First-principles data

F_O in a-InGaZnO4 (cooling rate 3 K/ps), Q = +1, fluoride ion, CN = 2, F–Zn/F–In distances 2.07/2.16 Å | r²SCAN (remark: a learned potential made the glass) | highest harmonic wavenumber of the defect's atoms, with the host held: 328 cm-1 | Bader charge of that F: -0.79 e